- Cu3PdY2 (Pmc21), spin polarisation off: r2SCAN formation energy -0.43 eV per atom